| Formula | Space group | System | Functional | Remark | Result |
|---|---|---|---|---|---|
| PtPd3Ni4(100) surface | I4/mmm | 9.4 Å thick | DFT (r2SCAN) | - | surface energy per unit area 1.97 J m-2 |
| NdIrSi3 | I4mm | - | rVV10+U | - | magnetic moment per atom 0.61 μB/atom |
| Y3AlN | Pm-3m | - | optPBE-vdW | - | mean density of states in a window of roughly ±0.4 eV centred on EF 0.398 states/eV per atom |
| CoAgAl2(100) surface | I-4m2 | 9.1 Å thick | DFT (LDA) | - | WF 4.67 eV |
| TiMo4 | R-3m | (0001) surface, 9.1 Å film | HLE17 | - | mean density of states in a window of roughly ±0.2 eV centred on EF 0.731 states/eV per atom |
| ordered Ga0.875Al0.125P | Pm | neutral Ga vacancy defect (site 3 of 5), 32 atoms per supercell | HLE16 | - | total magnetization of the cell 3.002 μB; maximum site-projected spin moment 0.397 μB |
| Cu2InGaSe4 | I-42m | substitutional Zn impurity at the Ga site, 1 in every 4 substituted | DFT (r2SCAN) | - | unit cell dimension a 5.694 Å; cell length c 11.41 Å; average of the 4 shortest interatomic distances from the doping site 2.448 Å; per-atom volume change ΔV/V0 -0.143 % |
| CdZn4S2Se3 | Imm2 | - | PET-OMat-S (machine-learned potential) | - | K0 57 GPa |
| BaSbSe2F | P21/c | Rb substituting for Ba, 1 in 8 | r2SCAN+D4 | - | ΔE_sub 4.10 eV |
| Mg2Ti4CN(11-20) surface | P-3m1 | 7.6 Å thick | SOGGA | - | mean density of states in a window of roughly ±0.2 eV centred on EF 0.938 states/eV per atom |
| YSc2InN4 | Pmmm | - | DFT (r2SCAN) | - | unit cell dimension a 3.295 Å; b-axis length 4.701 Å; cell length c 6.519 Å |
| B2 CoAl | Pm-3m | As substituting for Al, 1 in 16 | DFT (PBEsol) | doubtful | total magnetization of the cell 1.829 μB |
| B3AlNAs2P | Amm2 | - | hybrid DFT (HSE06) | - | formation energy -0.28 eV per atom |
| Ti6In2O | P-3m1 | - | MACE-MPA-0 (machine-learned potential) | - | formation energy -0.77 eV per atom |
| BeHg3Te4 | I-42m | Au substituting for Hg (site 2 of 2), 1 in 12 | DFT (r2SCAN) | - | ΔE_sub 0.65 eV |
| Li4V4Os4SnPb3 | P-43m | - | PET-MAD-S 1.6+D3(BJ) (machine-learned potential) | - | G_Hill 11.53 GPa; isotropic Young's modulus in the Voigt–Reuss–Hill (VRH) scheme 33.80 GPa; highest Γ-point phonon frequency of the simulation cell 408.7 1/cm; excess enthalpy over a mechanical mixture of F-43m LiVOsSn and F-43m LiVOsPb -1.691 meV/atom; Hill-averaged Poisson ratio 0.465; polycrystalline P-wave velocity 3.875 km s⁻¹ |
| La4CuO7 | C2/m | - | DFT (PBEsol) | - | K0 129 GPa |
| Ru2IrCo4 | R3m | - | MACE-MPA-0 (machine-learned potential) | - | K0 245 GPa |
| ZrPd6Sb | P4/mmm | - | DFT (r2SCAN) | - | average volume per atom 16.1 Å³ per atom |
| MgPtPd4(100) surface | Cmmm | 5.9 Å thick | hybrid DFT (HSE06) | - | mean density of states in a window of roughly ±0.2 eV centred on EF 0.572 states/eV per atom |
| Sr2Sc2O5(110) surface | C2/m | 7.7 Å thick | HISS | - | VBM depth below vacuum 5.30 eV |
| La7Bi2SbN2 | I4/mmm | substitutional Fe impurity at the Bi site, 1 in every 4 substituted | DFT (PBEsol) | - | mean density of states in a window of roughly ±0.4 eV centred on EF 0.811 states/eV per atom; DOS spin polarization near EF -11.23 %; total magnetization of the cell 2.022 μB; maximum site-projected spin moment 2.548 μB |
| In4N2PSb | Amm2 | substitutional As impurity at the Sb site, 1 in every 4 substituted | hybrid DFT (HSE06) | - | mean density of states in a window of roughly ±0.4 eV centred on EF 0.084 states/eV per atom |
| W2Cr(100) surface | I4/mmm | 7.6 Å thick | DFT (PBEsol) | - | WF 4.31 eV |